Formula; Symmetry; Case; Theory; Workfunction [eV]
Sc3Pd2In3; P-62m, no. 189; (10-10) face; r2SCAN; 4.0
Ta2Be; I4/mcm; (101) surface; r2SCAN; 4.0